First-principles data

According to r2SCAN with a full core hole, an O atom (neighbours Zn at 1.99 Å (which has 4 O), In at 2.07 Å (5 O), In at 2.09 Å (5 O)) in amorphous In-Ga-Zn oxide (In:Ga:Zn = 3:1:1) (defect-free, quenched sample 2, 1 eV broadening, energy scale calibrated to ZnO's measured peak) (remark: such values missed their lab check; a learned potential made the glass) has a X-ray absorption onset E_onset at the O K edge (0.25 Mb criterion) of 530.90 eV, a normalized first moment of the O K-edge XAS spectrum over 528–548 eV of 538.51 eV, an O K-edge NEXAFS peak position (1st of 3) of 533.3 eV, an O K-edge XAS peak position (peak 2 of 3) of 539.0 eV and an O K-edge photoabsorption peak location (no. 3 of 3) of 543.5 eV. At the r2SCAN with half a core hole level, an O atom (neighbours Zn at 2.00 Å (which has 5 O), In at 2.04 Å (5 O), In at 2.05 Å (5 O)) in InGaZnO4 in a low-density amorphous state at 5.24 g/cm³ (sample 2, generated by quenching, no defect introduced, smeared by 1 eV, energy axis anchored to the peak position measured for ZnO) (remark: such values missed their lab check; a learned potential made the glass) shows a X-ray absorption onset E_onset at the O K edge (0.25 Mb criterion) of 530.95 eV, a normalized first moment of the O K-edge XAS spectrum over 528–548 eV of 538.53 eV, an O K-edge NEXAFS peak position (1st of 4) of 533.2 eV, an O K-edge XAS peak position (peak 2 of 4) of 536.6 eV, an O K-edge photoabsorption peak location (no. 3 of 4) of 542.2 eV and a 4th peak energy in O K-XANES (of 4 peaks) of 545.2 eV. At the r2SCAN with half a core hole level, an O atom (neighbours Zn at 1.91 Å (which has 3 O), Zn at 2.06 Å (5 O), Zn at 2.13 Å (5 O), In at 2.16 Å (5 O)) in amorphous In-Zn-O with In:Zn = 1:3 (sample 4, generated by quenching, no defect introduced, smeared by 1 eV, energy axis anchored to the peak position measured for ZnO) (remark: such values missed their lab check; a learned potential made the glass) shows a X-ray absorption onset E_onset at the O K edge (0.25 Mb criterion) of 531.66 eV, a normalized first moment of the O K-edge XAS spectrum over 528–548 eV of 538.43 eV, an O K-edge NEXAFS peak position (1st of 3) of 533.4 eV, an O K-edge XAS peak position (peak 2 of 3) of 535.6 eV and an O K-edge photoabsorption peak location (no. 3 of 3) of 537.4 eV. At the r2SCAN with a full core hole level, an O atom (of a hydroxyl; neighbours In at 2.12 Å (which has 6 O), In at 2.12 Å (5 O), In at 2.38 Å (6 O); H at 0.978 Å; 0.98 Å from the defect) at interstitial H (charge +1; as a hydroxyl; nearest metals In at 2.3 Å, In at 2.6 Å, Zn at 2.6 Å, In at 2.6 Å and In at 2.8 Å) in amorphous InGaZnO_x (In/Ga/Zn molar ratio 4/1/1) (spectral broadening 1 eV, measured ZnO peak used as the energy calibration standard) (remark: such values missed their lab check; a learned potential made the glass) shows a X-ray absorption onset E_onset at the O K edge (0.25 Mb criterion) of 533.30 eV, a normalized first moment of the O K-edge XAS spectrum over 528–548 eV of 539.43 eV, an O K-edge NEXAFS peak position (1st of 2) of 535.4 eV and an O K-edge XAS peak position (peak 2 of 2) of 539.8 eV. According to LAK with a full core hole on r2SCAN geometries, an O atom (neighbours Zn at 1.95 Å (which has 5 O), Zn at 2.02 Å (4 O), Zn at 2.05 Å (4 O), In at 2.09 Å (5 O)) in amorphous In-Ga-Zn oxide (In:Ga:Zn = 1:1:4) (defect-free, quenched sample 3, 1 eV broadening, energy scale calibrated to ZnO's measured peak) (remark: such values missed their lab check; a learned potential made the glass) has a X-ray absorption onset E_onset at the O K edge (0.25 Mb criterion) of 531.85 eV, a normalized first moment of the O K-edge XAS spectrum over 528–548 eV of 538.57 eV, an O K-edge NEXAFS peak position (1st of 2) of 535.1 eV and an O K-edge XAS peak position (peak 2 of 2) of 542.0 eV. At the r2SCAN with a full core hole level, an O atom (neighbours Ga at 1.85 Å (which has 4 O), Ga at 1.86 Å (5 O), In at 2.23 Å (6 O)) in amorphous InGaZnO_x (In/Ga/Zn molar ratio 1/2/1) (sample 1, generated by quenching, no defect introduced, smeared by 1 eV, energy axis anchored to the peak position measured for ZnO) (remark: such values missed their lab check; a learned potential made the glass) shows a X-ray absorption onset E_onset at the O K edge (0.25 Mb criterion) of 532.15 eV, a normalized first moment of the O K-edge XAS spectrum over 528–548 eV of 538.51 eV, an O K-edge NEXAFS peak position (1st of 2) of 533.5 eV and an O K-edge XAS peak position (peak 2 of 2) of 537.3 eV. According to LAK with a full core hole on r2SCAN geometries, an O atom (neighbours Zn at 1.84 Å (which has 3 O), Zn at 2.01 Å (5 O), In at 2.18 Å (6 O), In at 2.22 Å (6 O); 3.13 Å from the defect) at an O vacancy (charge +2; the missing O was bonded to 1 Ga and 2 Zn; nearest metals Zn at 2.4 Å, Zn at 2.5 Å, Ga at 2.7 Å, In at 2.9 Å and Ga at 3.4 Å) in amorphous InGaZnO_x (In/Ga/Zn molar ratio 5/1/3) (spectral broadening 1 eV, measured ZnO peak used as the energy calibration standard) (remark: such values missed their lab check; a learned potential made the glass) has a X-ray absorption onset E_onset at the O K edge (0.25 Mb criterion) of 530.94 eV, a normalized first moment of the O K-edge XAS spectrum over 528–548 eV of 538.48 eV, an O K-edge NEXAFS peak position (1st of 3) of 535.1 eV, an O K-edge XAS peak position (peak 2 of 3) of 538.5 eV and an O K-edge photoabsorption peak location (no. 3 of 3) of 540.5 eV. According to r2SCAN with a full core hole, an O atom (neighbours Ga at 1.81 Å (which has 4 O), Zn at 1.88 Å (4 O), Zn at 1.91 Å (4 O); 2.96 Å from the defect) at an O vacancy (charge +2; the missing O was bonded to 1 Ga and 3 Zn; nearest metals Zn at 2.0 Å, Zn at 2.5 Å, Zn at 2.7 Å, Ga at 2.8 Å and Ga at 3.1 Å) in amorphous InGaZnO_x (In/Ga/Zn molar ratio 1/3/6) (spectral broadening 1 eV, measured ZnO peak used as the energy calibration standard) (remark: such values missed their lab check; a learned potential made the glass; includes a lasting rearrangement of the glass) has a X-ray absorption onset E_onset at the O K edge (0.25 Mb criterion) of 531.95 eV, a normalized first moment of the O K-edge XAS spectrum over 528–548 eV of 538.99 eV, an O K-edge NEXAFS peak position (1st of 3) of 534.4 eV, an O K-edge XAS peak position (peak 2 of 3) of 537.8 eV and an O K-edge photoabsorption peak location (no. 3 of 3) of 543.5 eV. According to r2SCAN with half a core hole, an O atom (neighbours Ga at 1.85 Å (which has 4 O), Ga at 1.89 Å (4 O), Zn at 1.98 Å (4 O)) in amorphous InGaZnO_x (In/Ga/Zn molar ratio 1/3/2) (sample 1, generated by quenching, no defect introduced, smeared by 1 eV, energy axis anchored to the peak position measured for ZnO) (remark: such values missed their lab check; a learned potential made the glass) has a X-ray absorption onset E_onset at the O K edge (0.25 Mb criterion) of 532.96 eV, a normalized first moment of the O K-edge XAS spectrum over 528–548 eV of 538.90 eV, an O K-edge NEXAFS peak position (1st of 2) of 535.8 eV and an O K-edge XAS peak position (peak 2 of 2) of 539.8 eV. According to r2SCAN with half a core hole, an O atom (neighbours Zn at 1.94 Å (which has 4 O), Zn at 1.97 Å (4 O), Zn at 1.99 Å (4 O), In at 2.25 Å (6 O)) in amorphous InGaZnO_x (In/Ga/Zn molar ratio 1/1/2) (sample 3, generated by quenching, no defect introduced, smeared by 1 eV, energy axis anchored to the peak position measured for ZnO) (remark: such values missed their lab check; a learned potential made the glass) has a X-ray absorption onset E_onset at the O K edge (0.25 Mb criterion) of 532.00 eV, a normalized first moment of the O K-edge XAS spectrum over 528–548 eV of 538.88 eV, an O K-edge NEXAFS peak position (1st of 3) of 535.1 eV, an O K-edge XAS peak position (peak 2 of 3) of 537.4 eV and an O K-edge photoabsorption peak location (no. 3 of 3) of 545.4 eV. At the LAK with a full core hole on r2SCAN geometries level, an O atom (neighbours Zn at 1.95 Å (which has 5 O), In at 2.14 Å (5 O), In at 2.26 Å (5 O), In at 2.28 Å (5 O)) in amorphous InGaZnO_x (In/Ga/Zn molar ratio 4/2/3) (sample 3, generated by quenching, no defect introduced, smeared by 1 eV, energy axis anchored to the peak position measured for ZnO) (remark: such values missed their lab check; a learned potential made the glass) shows a X-ray absorption onset E_onset at the O K edge (0.25 Mb criterion) of 531.60 eV, a normalized first moment of the O K-edge XAS spectrum over 528–548 eV of 538.33 eV, an O K-edge NEXAFS peak position (1st of 4) of 533.2 eV, an O K-edge XAS peak position (peak 2 of 4) of 534.6 eV, an O K-edge photoabsorption peak location (no. 3 of 4) of 537.2 eV and a 4th peak energy in O K-XANES (of 4 peaks) of 542.0 eV. At the r2SCAN with half a core hole level, an O atom (neighbours In at 2.03 Å (which has 6 O), In at 2.06 Å (5 O), In at 2.16 Å (6 O)) in amorphous InGaZnO_x (In/Ga/Zn molar ratio 2/1/1) (sample 4, generated by quenching, no defect introduced, smeared by 1 eV, energy axis anchored to the peak position measured for ZnO) (remark: such values missed their lab check; a learned potential made the glass) shows a X-ray absorption onset E_onset at the O K edge (0.25 Mb criterion) of 531.11 eV, a normalized first moment of the O K-edge XAS spectrum over 528–548 eV of 538.33 eV, an O K-edge NEXAFS peak position (1st of 3) of 533.2 eV, an O K-edge XAS peak position (peak 2 of 3) of 535.3 eV and an O K-edge photoabsorption peak location (no. 3 of 3) of 538.0 eV. At the LAK with a full core hole on r2SCAN geometries level, an O atom (neighbours Ga at 1.79 Å (which has 4 O), In at 2.08 Å (5 O), In at 2.12 Å (6 O)) in amorphous In-Ga-O with In:Ga = 3:1 (sample 2, generated by quenching, no defect introduced, smeared by 1 eV, energy axis anchored to the peak position measured for ZnO) (remark: such values missed their lab check; a learned potential made the glass) shows a X-ray absorption onset E_onset at the O K edge (0.25 Mb criterion) of 532.03 eV, a normalized first moment of the O K-edge XAS spectrum over 528–548 eV of 538.57 eV, an O K-edge NEXAFS peak position (1st of 4) of 533.9 eV, an O K-edge XAS peak position (peak 2 of 4) of 536.5 eV, an O K-edge photoabsorption peak location (no. 3 of 4) of 540.3 eV and a 4th peak energy in O K-XANES (of 4 peaks) of 543.4 eV. According to r2SCAN with half a core hole, an O atom (neighbours In at 2.10 Å (which has 5 O), In at 2.18 Å (5 O), In at 2.18 Å (5 O), In at 2.52 Å (6 O)) in amorphous InGaZnO_x (In/Ga/Zn molar ratio 10/1/1) (sample 3, generated by quenching, no defect introduced, smeared by 1 eV, energy axis anchored to the peak position measured for ZnO) (remark: such values missed their lab check; a learned potential made the glass) has a X-ray absorption onset E_onset at the O K edge (0.25 Mb criterion) of 531.37 eV, a normalized first moment of the O K-edge XAS spectrum over 528–548 eV of 538.40 eV, an O K-edge NEXAFS peak position (1st of 3) of 533.3 eV, an O K-edge XAS peak position (peak 2 of 3) of 535.8 eV and an O K-edge photoabsorption peak location (no. 3 of 3) of 537.1 eV. According to r2SCAN with a full core hole, an O atom (neighbours Ga at 1.92 Å (which has 4 O), Zn at 2.16 Å (4 O), In at 2.20 Å (5 O), In at 2.25 Å (5 O)) in amorphous In-Ga-Zn oxide (In:Ga:Zn = 5:1:6) (defect-free, quenched sample 2, 1 eV broadening, energy scale calibrated to ZnO's measured peak) (remark: such values missed their lab check; a learned potential made the glass) has a X-ray absorption onset E_onset at the O K edge (0.25 Mb criterion) of 532.21 eV, a normalized first moment of the O K-edge XAS spectrum over 528–548 eV of 537.92 eV and an oxygen K-shell absorption peak energy E_p (only peak) of 533.9 eV. According to LAK with a full core hole on r2SCAN geometries, an O atom (neighbours Ga at 1.97 Å (which has 4 O), Ga at 2.00 Å (5 O), Ga at 2.03 Å (5 O), Ga at 2.24 Å (5 O)) in Ga2O3 with an amorphous structure (sample 2, generated by quenching, no defect introduced, smeared by 1 eV, energy axis anchored to the peak position measured for ZnO) (remark: such values missed their lab check; a learned potential made the glass) has a X-ray absorption onset E_onset at the O K edge (0.25 Mb criterion) of 532.61 eV, a normalized first moment of the O K-edge XAS spectrum over 528–548 eV of 538.68 eV, an O K-edge NEXAFS peak position (1st of 4) of 533.9 eV, an O K-edge XAS peak position (peak 2 of 4) of 536.0 eV, an O K-edge photoabsorption peak location (no. 3 of 4) of 538.4 eV and a 4th peak energy in O K-XANES (of 4 peaks) of 541.0 eV. According to r2SCAN with a full core hole, the mean spectrum of 8 random O atoms in In2O3 with an amorphous structure (sample 2, generated by quenching, no defect introduced, smeared by 1 eV, energy axis anchored to the peak position measured for ZnO) (remark: such values missed their lab check; a learned potential made the glass) has a X-ray absorption onset E_onset at the O K edge (0.25 Mb criterion) of 531.32 eV, a normalized first moment of the O K-edge XAS spectrum over 528–548 eV of 538.26 eV, an O K-edge NEXAFS peak position (1st of 2) of 533.2 eV and an O K-edge XAS peak position (peak 2 of 2) of 537.5 eV. At the LAK with a full core hole on r2SCAN geometries level, a hydroxyl's O at interstitial H (charge +1) in amorphous In-Zn oxide (In:Zn = 1:1) (remark: such values missed their lab check; a learned potential made the glass; some sites aren't minima in HSE06; most sites include a lasting rearrangement of the glass) shows a ⟨E_onset⟩ of the O K edge (mean of 15 sites, σ_abs = 0.25 Mb, broadening 1 eV, aligned to exp. ZnO peak) of 533.23 eV, an O K-edge XANES onset energy (minimum across 15 sites, 0.25 Mb cross-section criterion, 1 eV broadening, energy scale aligned with the measured ZnO peak) of 532.38 eV, an onset energy E_onset of the O K absorption edge at 0.25 Mb (largest of 15 site values, 1 eV broadening, calibrated against the measured ZnO peak) of 533.94 eV, an O K-edge onset std. dev. (1σ, 15 sites) of 0.43 eV, a photon energy at which the O K-edge cross-section first reaches 0.25 Mb, averaged over the 5 sites bonded to 2 In and 1 Zn (1 eV broadening, calibrated to the measured ZnO peak) of 533.14 eV and an O K-edge XAS onset energy averaged over the 4 sites coordinated by 3 In (at a cross section of 0.25 Mb, broadened by 1 eV, aligned to the experimental ZnO peak) of 532.98 eV. At the LAK with a full core hole on r2SCAN geometries level, an O atom (of a hydroxyl; neighbours Ga at 1.96 Å (which has 5 O), In at 2.37 Å (5 O), In at 2.40 Å (6 O); H at 0.976 Å; 0.98 Å from the defect) at interstitial H (charge +1; as a hydroxyl; nearest metals Ga at 2.4 Å, In at 2.6 Å, In at 2.7 Å, In at 3.0 Å and Ga at 3.3 Å) in amorphous In-Ga-Zn oxide (In:Ga:Zn = 2:2:1) (1 eV broadening, energy scale calibrated to ZnO's measured peak) (remark: such values missed their lab check; a learned potential made the glass; includes a lasting rearrangement of the glass) shows a X-ray absorption onset E_onset at the O K edge (0.25 Mb criterion) of 533.61 eV, a normalized first moment of the O K-edge XAS spectrum over 528–548 eV of 539.31 eV, an O K-edge NEXAFS peak position (1st of 3) of 536.4 eV, an O K-edge XAS peak position (peak 2 of 3) of 540.4 eV and an O K-edge photoabsorption peak location (no. 3 of 3) of 546.2 eV. According to r2SCAN with a full core hole, an O atom (of a hydroxyl; neighbours In at 2.13 Å (which has 6 O), In at 2.16 Å (5 O), Ga at 2.28 Å (6 O); H at 0.985 Å; 0.99 Å from the defect) at interstitial H (charge +1; as a hydroxyl; nearest metals In at 2.6 Å, Ga at 2.8 Å, In at 2.8 Å, Ga at 3.0 Å and Ga at 3.0 Å) in amorphous In-Ga-O with In:Ga = 1:1 (spectral broadening 1 eV, measured ZnO peak used as the energy calibration standard) (remark: such values missed their lab check; a learned potential made the glass) has a X-ray absorption onset E_onset at the O K edge (0.25 Mb criterion) of 533.45 eV, a normalized first moment of the O K-edge XAS spectrum over 528–548 eV of 539.69 eV, an O K-edge NEXAFS peak position (1st of 4) of 534.7 eV, an O K-edge XAS peak position (peak 2 of 4) of 537.4 eV, an O K-edge photoabsorption peak location (no. 3 of 4) of 540.0 eV and a 4th peak energy in O K-XANES (of 4 peaks) of 544.4 eV.